Computed values

reaction Mo(PhMe)* → Mo(cyclo[C(CH2)CHCHCHCHCH])* + H* on Mo(110) | harmonic transition-state theory on optB88-vdW//rev-vdW-DF2 (remark: the same calculation in rev-vdW-DF2 missed its lab check on barriers) | log10 of the forward rate constant in s⁻¹ (200 °C) 8.7 | log10 of the forward rate constant in s⁻¹ (300 °C) 9.4 | log10 of the forward rate constant in s⁻¹ (400 °C) 9.9 | log10 of the backward rate constant in s⁻¹ (300 °C, per site at unit coverages) 3.2